DFT results

rev-vdW-DF2 gives Ta(NH2)Cl4 adsorbed on the N-terminated (10-11) surface of ε-TaN (remark: a bond is so stretched that an adsorbate may be little more than its pieces; some starts fell apart, so it may be short-lived) a nearest surface N distance from adsorbate Ta of 2.00 Å, a d_min(Ta_ads-Ta_surf) of 2.95 Å, a nearest surface Ta distance from adsorbate Cl of 2.47 Å, a nearest surface Ta distance from adsorbate N of 2.17 Å, a r_max(Ta–Cl), adsorbate-internal bonds of 2.64 Å and a r_max(N–H), adsorbate-internal bonds of 1.03 Å.